Relaxed structures from a DFT study of Co(CO)(NO) adsorbed on Al/Co-terminated CoAl(110) precovered with 11.0 O per nm²

They can include metastable forms and reference structures, such as a clean host or a free molecule. Learned potentials proposed many of the starting structures, and made any amorphous part.

A slab (Al32CCo33NO12, net moment 1.2 μB), relaxed in rev-vdW-DF2 with the first 32 atoms held:
79
Lattice="9.8332 0 0 -3.2777 9.2708 0 0 0 25" pbc="T T F"
Al 0 0 6
Co 2.458 0 6
Al 4.917 0 6
Co 7.375 0 6
Co -0.819 2.318 6
Al 1.639 2.318 6
Co 4.097 2.318 6
Al 6.555 2.318 6
Al -1.639 4.635 6
Co 0.819 4.635 6
Al 3.278 4.635 6
Co 5.736 4.635 6
Co -2.458 6.953 6
Al 0 6.953 6
Co 2.458 6.953 6
Al 4.917 6.953 6
Co 0.819 1.159 8.007
Al 3.278 1.159 8.007
Co 5.736 1.159 8.007
Al 8.194 1.159 8.007
Al 0 3.477 8.007
Co 2.458 3.477 8.007
Al 4.917 3.477 8.007
Co 7.375 3.477 8.007
Co -0.819 5.794 8.007
Al 1.639 5.794 8.007
Co 4.097 5.794 8.007
Al 6.555 5.794 8.007
Al -1.639 8.112 8.007
Co 0.819 8.112 8.007
Al 3.278 8.112 8.007
Co 5.736 8.112 8.007
Al -1.578 4.723 9.891
Al -0.014 6.934 9.936
Al 1.616 9.239 9.928
Co 2.417 0.018 10.044
Al 9.8 0.023 10.015
Al 1.626 2.323 9.982
Al 6.534 2.288 10.025
Al 3.31 4.612 10.015
Co 2.489 6.921 10.045
Al 4.925 6.943 9.982
Co 7.352 0 10.068
Co 4.104 2.297 10.068
Co 8.965 2.354 10.078
Co 0.855 4.628 10.061
Co 5.786 4.602 10.079
Co 7.355 6.985 10.06
Co 0.698 1.29 11.844
Co 2.47 3.416 11.849
Co 7.604 3.793 11.787
Co 4.261 5.724 11.845
Co 0.757 8.023 11.833
Co 5.674 8.103 11.849
Co 5.478 0.794 11.98
Co -0.717 5.937 12.011
Al 1.758 5.689 12.303
Al -1.777 8.189 12.302
Al 8.032 1.246 12.386
Al 5.055 3.354 12.385
Al 3.195 1.068 12.462
Al 3.219 8.005 12.466
O 6.546 2.303 12.684
O 1.749 0.427 13.22
O 3.65 2.627 13.164
Al -0.138 3.702 13.166
Al 6.813 5.737 13.159
O 3.097 6.427 13.221
O 4.539 8.951 13.167
O -0.481 2.025 13.269
O 1.465 4.261 13.345
O 5.346 4.857 13.27
C 0.096 7.089 13.263
O 6.807 7.435 13.343
O -1.571 4.731 13.506
Co 1.327 8.833 13.966
O 0.185 7.216 14.496
N 5.308 0.559 15.035
O 5.89 1.384 15.608

A slab (Al32CCo33NO12, net moment 3.4 μB), relaxed in rev-vdW-DF2 with the first 32 atoms held:
79
Lattice="9.8332 0 0 -3.2777 9.2708 0 0 0 25" pbc="T T F"
Al 0 0 6
Co 2.458 0 6
Al 4.917 0 6
Co 7.375 0 6
Co -0.819 2.318 6
Al 1.639 2.318 6
Co 4.097 2.318 6
Al 6.555 2.318 6
Al -1.639 4.635 6
Co 0.819 4.635 6
Al 3.278 4.635 6
Co 5.736 4.635 6
Co -2.458 6.953 6
Al 0 6.953 6
Co 2.458 6.953 6
Al 4.917 6.953 6
Co 0.819 1.159 8.007
Al 3.278 1.159 8.007
Co 5.736 1.159 8.007
Al 8.194 1.159 8.007
Al 0 3.477 8.007
Co 2.458 3.477 8.007
Al 4.917 3.477 8.007
Co 7.375 3.477 8.007
Co -0.819 5.794 8.007
Al 1.639 5.794 8.007
Co 4.097 5.794 8.007
Al 6.555 5.794 8.007
Al -1.639 8.112 8.007
Co 0.819 8.112 8.007
Al 3.278 8.112 8.007
Co 5.736 8.112 8.007
Al -1.611 4.716 9.918
Al -0.017 6.937 9.939
Al 1.617 9.243 9.922
Al 9.807 0.015 10.006
Al 1.645 2.332 9.965
Al 6.554 2.308 10.036
Co 8.987 2.321 10.002
Al 3.308 4.616 10.018
Co 2.484 6.924 10.048
Al 4.919 6.941 9.984
Co 2.424 0.019 10.05
Co 7.353 -0.001 10.077
Co 4.119 2.306 10.06
Co 0.846 4.627 10.084
Co 5.787 4.612 10.083
Co 7.354 6.983 10.054
Co 0.705 1.322 11.809
Co 7.862 3.603 11.826
Co 4.255 5.721 11.847
Co 0.771 8.031 11.842
Co 5.697 8.095 11.84
Co 2.491 3.399 11.858
Co 5.482 0.772 11.976
Co -0.615 5.91 12.022
Al 1.797 5.65 12.348
Al -1.738 8.197 12.284
Al 8.006 1.15 12.35
Al 5.122 3.334 12.369
Al 3.19 1.039 12.48
Al 3.27 8.018 12.515
O 6.572 2.261 12.701
Al 6.818 5.679 12.88
O -0.571 2.202 13.054
O 3.702 2.598 13.125
O 1.706 0.449 13.219
O 5.346 4.852 13.231
O 3.112 6.436 13.246
O 6.851 7.365 13.243
O 4.622 8.914 13.243
C 0.133 7.085 13.273
Al -0.077 3.825 13.354
O 1.568 4.231 13.453
O -1.574 4.778 13.499
Co 1.357 8.829 13.973
O 0.206 7.224 14.507
N 5.314 0.57 15.045
O 5.868 1.413 15.619

A slab (Al32CCo33NO12, net moment 3.4 μB), relaxed in rev-vdW-DF2 with the first 32 atoms held:
79
Lattice="9.8332 0 0 -3.2777 9.2708 0 0 0 25" pbc="T T F"
Al 0 0 6
Co 2.458 0 6
Al 4.917 0 6
Co 7.375 0 6
Co -0.819 2.318 6
Al 1.639 2.318 6
Co 4.097 2.318 6
Al 6.555 2.318 6
Al -1.639 4.635 6
Co 0.819 4.635 6
Al 3.278 4.635 6
Co 5.736 4.635 6
Co -2.458 6.953 6
Al 0 6.953 6
Co 2.458 6.953 6
Al 4.917 6.953 6
Co 0.819 1.159 8.007
Al 3.278 1.159 8.007
Co 5.736 1.159 8.007
Al 8.194 1.159 8.007
Al 0 3.477 8.007
Co 2.458 3.477 8.007
Al 4.917 3.477 8.007
Co 7.375 3.477 8.007
Co -0.819 5.794 8.007
Al 1.639 5.794 8.007
Co 4.097 5.794 8.007
Al 6.555 5.794 8.007
Al -1.639 8.112 8.007
Co 0.819 8.112 8.007
Al 3.278 8.112 8.007
Co 5.736 8.112 8.007
Al -1.611 4.716 9.918
Al -0.017 6.937 9.939
Al 1.617 9.243 9.923
Al 9.807 0.015 10.006
Al 1.645 2.331 9.966
Al 6.555 2.308 10.037
Co 8.987 2.322 10.002
Al 3.308 4.616 10.018
Co 2.484 6.924 10.048
Al 4.919 6.94 9.984
Co 2.424 0.019 10.05
Co 4.119 2.306 10.059
Co 0.846 4.627 10.084
Co 5.787 4.612 10.083
Co 7.354 6.983 10.054
Co 4.075 9.27 10.077
Co 0.706 1.32 11.808
Co 7.863 3.603 11.827
Co 4.256 5.72 11.847
Co 0.772 8.03 11.842
Co 5.698 8.094 11.84
Co 2.493 3.4 11.858
Co 5.483 0.772 11.976
Co -0.615 5.91 12.023
Al 8.008 1.149 12.349
Al 1.799 5.651 12.348
Al -1.738 8.197 12.285
Al 5.123 3.335 12.368
Al 3.19 1.039 12.473
Al 3.27 8.018 12.52
O 6.573 2.261 12.7
Al 6.82 5.679 12.884
O -0.569 2.201 13.054
O 3.704 2.596 13.123
O 1.709 0.448 13.219
O 5.347 4.851 13.232
O 3.115 6.435 13.246
O 6.851 7.365 13.245
O 4.624 8.914 13.244
C 0.133 7.085 13.274
Al -0.075 3.824 13.353
O 1.569 4.231 13.452
O -1.572 4.777 13.5
Co 1.357 8.83 13.973
O 0.206 7.224 14.508
N 5.323 0.564 15.045
O 5.892 1.396 15.621

A slab (Al32CCo33NO12, net moment 0.5 μB), relaxed in rev-vdW-DF2 with the first 32 atoms held:
79
Lattice="9.8332 0 0 -3.2777 9.2708 0 0 0 25" pbc="T T F"
Al 0 0 6
Co 2.458 0 6
Al 4.917 0 6
Co 7.375 0 6
Co -0.819 2.318 6
Al 1.639 2.318 6
Co 4.097 2.318 6
Al 6.555 2.318 6
Al -1.639 4.635 6
Co 0.819 4.635 6
Al 3.278 4.635 6
Co 5.736 4.635 6
Co -2.458 6.953 6
Al 0 6.953 6
Co 2.458 6.953 6
Al 4.917 6.953 6
Co 0.819 1.159 8.007
Al 3.278 1.159 8.007
Co 5.736 1.159 8.007
Al 8.194 1.159 8.007
Al 0 3.477 8.007
Co 2.458 3.477 8.007
Al 4.917 3.477 8.007
Co 7.375 3.477 8.007
Co -0.819 5.794 8.007
Al 1.639 5.794 8.007
Co 4.097 5.794 8.007
Al 6.555 5.794 8.007
Al -1.639 8.112 8.007
Co 0.819 8.112 8.007
Al 3.278 8.112 8.007
Co 5.736 8.112 8.007
Al 1.603 9.19 9.898
Al 9.794 0.013 10.006
Al 1.646 2.3 9.974
Co 4.137 2.317 9.996
Al 6.56 2.331 10.019
Co 9.004 2.332 10.004
Co 0.867 4.629 10.033
Al 3.31 4.631 10.002
Al -1.608 4.687 9.962
Al -0.006 6.938 9.978
Al 4.902 6.966 9.996
Co 7.349 6.983 10.04
Co 7.315 0.029 10.082
Co 5.771 4.636 10.074
Co 2.47 6.919 10.082
Co -0.859 9.264 10.098
Co 5.256 1.012 11.805
Co 0.722 1.239 11.838
Co 2.623 3.323 11.8
Co 5.589 8.191 11.849
Co 7.663 3.641 11.919
Co 4.149 5.78 11.856
Co 0.679 8.086 11.908
Co -0.779 5.819 11.985
Al 0.228 3.632 12.212
Al 7.938 1.199 12.331
Al 6.599 5.873 12.286
Al 5.109 3.449 12.365
Al -1.745 8.226 12.442
Al 1.706 5.777 12.482
O 6.504 2.297 12.685
O -0.661 2.306 12.946
Al 3.058 8.203 12.881
O 3.841 2.395 13.045
O 1.593 4.144 13.21
O 5.367 4.963 13.193
O 6.706 7.399 13.176
Al 3.324 0.761 13.314
O 3.085 6.524 13.305
O 4.528 9.022 13.298
O 1.629 0.495 13.421
O 1.616 9.146 13.454
C -1.101 5.423 13.801
Co -0.058 6.949 13.88
O -1.618 4.694 14.586
N 0.217 7.23 15.465
O 0.388 7.337 16.61

A slab (Al32CCo33NO12, net moment 1.6 μB), relaxed in rev-vdW-DF2 with the first 32 atoms held:
79
Lattice="9.8332 0 0 -3.2777 9.2708 0 0 0 25" pbc="T T F"
Al 0 0 6
Co 2.458 0 6
Al 4.917 0 6
Co 7.375 0 6
Co -0.819 2.318 6
Al 1.639 2.318 6
Co 4.097 2.318 6
Al 6.555 2.318 6
Al -1.639 4.635 6
Co 0.819 4.635 6
Al 3.278 4.635 6
Co 5.736 4.635 6
Co -2.458 6.953 6
Al 0 6.953 6
Co 2.458 6.953 6
Al 4.917 6.953 6
Co 0.819 1.159 8.007
Al 3.278 1.159 8.007
Co 5.736 1.159 8.007
Al 8.194 1.159 8.007
Al 0 3.477 8.007
Co 2.458 3.477 8.007
Al 4.917 3.477 8.007
Co 7.375 3.477 8.007
Co -0.819 5.794 8.007
Al 1.639 5.794 8.007
Co 4.097 5.794 8.007
Al 6.555 5.794 8.007
Al -1.639 8.112 8.007
Co 0.819 8.112 8.007
Al 3.278 8.112 8.007
Co 5.736 8.112 8.007
Al 4.922 0.008 9.941
Al 6.495 2.232 9.891
Al 0.026 6.99 9.912
Co 2.424 0.03 10.037
Al 9.811 0.011 10.002
Al 1.616 2.33 9.991
Al 3.295 4.618 10.002
Al -1.604 4.684 10.025
Co 2.498 6.931 10.037
Al 4.936 6.936 9.991
Co 4.071 2.312 10.084
Co 8.97 2.358 10.084
Co 0.823 4.639 10.063
Co 5.789 4.607 10.084
Co -2.456 6.958 10.063
Co 4.1 9.244 10.084
Co 0.678 1.264 11.836
Co 7.189 3.217 11.754
Co 4.243 5.696 11.836
Co 0.859 8.169 11.84
Co 2.47 3.441 11.854
Co 5.698 8.111 11.853
Co 5.635 1.017 11.991
Co -0.543 6.186 11.955
Al 1.772 5.748 12.295
Al -1.728 8.222 12.297
Al 3.229 1.139 12.479
Al -0.143 3.649 12.477
Al 6.765 5.718 12.477
Al 3.275 8.06 12.478
O -1.618 4.666 12.793
Al 7.974 1.202 12.94
Al 5.029 3.283 12.942
O 1.773 0.446 13.204
O 1.327 4.283 13.185
O 3.107 6.457 13.204
O 6.872 7.315 13.187
O -0.42 2.092 13.255
O 6.504 2.246 13.326
O 5.39 4.937 13.255
C 0.164 7.186 13.298
O 3.476 2.673 13.356
O 4.638 8.805 13.355
Co 1.415 8.955 13.958
O 0.306 7.385 14.51
N 5.273 0.51 15.235
O 5.745 1.185 16.051

A slab (Al32Co32O10), relaxed in rev-vdW-DF2 with the first 32 atoms held:
74
Lattice="9.8332 0 0 -3.2777 9.2708 0 0 0 25" pbc="T T F"
Al 0 0 6
Co 2.458 0 6
Al 4.917 0 6
Co 7.375 0 6
Co -0.819 2.318 6
Al 1.639 2.318 6
Co 4.097 2.318 6
Al 6.555 2.318 6
Al -1.639 4.635 6
Co 0.819 4.635 6
Al 3.278 4.635 6
Co 5.736 4.635 6
Co -2.458 6.953 6
Al 0 6.953 6
Co 2.458 6.953 6
Al 4.917 6.953 6
Co 0.819 1.159 8.007
Al 3.278 1.159 8.007
Co 5.736 1.159 8.007
Al 8.194 1.159 8.007
Al 0 3.477 8.007
Co 2.458 3.477 8.007
Al 4.917 3.477 8.007
Co 7.375 3.477 8.007
Co -0.819 5.794 8.007
Al 1.639 5.794 8.007
Co 4.097 5.794 8.007
Al 6.555 5.794 8.007
Al -1.639 8.112 8.007
Co 0.819 8.112 8.007
Al 3.278 8.112 8.007
Co 5.736 8.112 8.007
Al -1.62 4.687 9.854
Al 1.63 2.329 10.026
Co 4.115 2.316 10.006
Al 6.57 2.31 10.03
Co 0.856 4.631 10.047
Al 3.293 4.631 10.001
Co 2.48 6.934 10.027
Al -0.008 6.962 9.971
Al 4.925 6.953 10.004
Co 7.358 6.977 10.035
Al 1.614 9.247 9.956
Co -0.861 9.268 10.015
Al 6.523 9.27 10.025
Co 7.35 0.005 10.092
Co 8.993 2.31 10.063
Co 5.753 4.605 10.061
Co 7.729 3.726 11.791
Co -0.794 5.693 11.772
Co 0.822 8.058 11.843
Co 5.521 1.042 11.914
Co 0.749 1.189 11.875
Co 2.61 3.432 11.871
Co 4.224 5.726 11.87
Co 5.708 8.076 11.899
Al 3.146 1.017 12.134
Al 3.297 8.055 12.223
Al 1.659 5.697 12.25
Al -1.635 8.012 12.311
Al 5.231 3.451 12.363
Al 8.108 1.224 12.514
O 6.683 2.348 12.784
O 4.047 2.286 12.975
Al 6.849 5.669 13.082
O 1.991 7.228 13.126
O 1.945 0.276 13.181
Al -0.027 3.669 13.16
O 4.471 8.919 13.232
O -0.341 1.974 13.342
O 5.261 4.961 13.302
O 6.874 7.369 13.329
O 1.581 4.287 13.369
O -1.482 4.728 13.487
